Simulation summary

Ga3Al2As3Sb2 (space group R3m), (11-20) surface, 4.1 Å film by PBEsol -> surface energy 0.51 J/m²
rock-salt SnAs(001) surface, 8.6 Å thick film by PBEsol (remark: doubtful) -> surface energy 0.51 J/m²
B2 CoAl (space group Pm-3m), (110) surface, 9.9 Å film by PBEsol (remark: doubtful: it includes the strain energy of another functional's geometry) -> surface energy 2.39 J/m²
Nb2C (space group P-3m1), (10-10) surface, 16.3 Å film by PBE -> surface energy 3.04 J/m²
GaAlS3(100) surface (space group C2/m), 7.6 Å thick film by PET-MAD-S 1.6 (machine-learned potential) -> surface energy 0.20 J/m²
rutile HfO2 (space group P42/mnm), (001) surface, 9.6 Å film by PBEsol -> surface energy 1.89 J/m²
InGaBi2(11-20) surface (space group R-3m), 4.3 Å thick film by PBE -> surface energy 0.29 J/m²
TaWN2(100) surface (space group Imm2), 5.8 Å thick film by optB88-vdW (remark: doubtful: it includes the strain energy of another functional's geometry) -> surface energy 2.67 J/m²
InGa5P3As3(10-10) surface (space group P31m), 18.1 Å thick film by PET-OMat-S (machine-learned potential) -> surface energy 0.47 J/m²
CuCrS2(11-20) surface (space group R3m), 5.2 Å thick film by PBE (remark: doubtful: it includes the strain energy of another functional's geometry) -> surface energy 0.66 J/m²
FeB-type MnB (space group Pnma), (001) surface, 8.1 Å film by MACE-MPA-0 (machine-learned potential) -> surface energy 3.00 J/m²
PdTe2 (space group P-3m1), (10-10) surface, 10.5 Å film by r²SCAN+rVV10 (remark: doubtful: it includes the strain energy of another functional's geometry) -> surface energy 0.54 J/m²
SnSiO4 (space group P-421m), (100) surface, 9.1 Å film by r2SCAN -> surface energy 1.10 J/m²
GeSnO4(100) surface (space group Cmmm), 9.8 Å thick film by MACE-MPA-0+D3(BJ) (machine-learned potential) -> surface energy 1.37 J/m²
rock-salt LiCl (space group Fm-3m), (001) surface, 12.7 Å film by PBEsol -> surface energy 0.17 J/m²
Na6ZnGe2(010) surface (space group C2/m), 10.4 Å thick film by PBEsol -> surface energy 0.44 J/m²